crystal  symmetry  method  volume [Å³ per atom]
MgPb₂S₃  I4/mmm  MACE-MPA-0 (machine-learned potential)  24.9